* diffusion of the interstitial B along the Σ5 (310)[001] symmetric tilt grain boundary in fluorite NiSi2: r2SCAN (remark: not checked against measurements; a path might leave an antisite behind; some host atoms leave their sites in the lowest form) migration barrier along the easiest direction, referenced to bulk 1.74 eV, migration barrier in the easiest direction minus the bulk's, plus the segregation energy -1.63 eV
* diffusion of the B interstitial or interstitialcy along the Σ3 (112)[1-10] symmetric tilt grain boundary in diamond-cubic Si, charge 0: PBEsol (remark: not checked against measurements; a filled level lies in the conduction band, so the defect's own charge may not be the cell's) migration barrier along the easiest direction, referenced to bulk 0.47 eV, migration barrier in the easiest direction minus the bulk's, plus the segregation energy -0.29 eV
* diffusion of the pair of substitutional Si and a vacancy on Ni sites along the Σ5 (310)[001] symmetric tilt grain boundary in CsCl-type NiAl: PBEsol (remark: not checked against measurements; a path might leave an antisite behind; the defect's lowest form includes an antisite, and might come apart; a lower path may exist) migration barrier along the easiest direction, referenced to bulk -1.53 eV, migration barrier in the easiest direction minus the bulk's, plus the segregation energy -3.11 eV
* diffusion of the interstitial C along the Σ11 (113)[1-10] symmetric tilt grain boundary in fluorite CoSi2: PBEsol (remark: not checked against measurements; the defect's lowest form includes an antisite, and might come apart; some host atoms leave their sites in the lowest form) migration barrier along the easiest direction, referenced to bulk -0.39 eV, migration barrier in the easiest direction minus the bulk's, plus the segregation energy -1.08 eV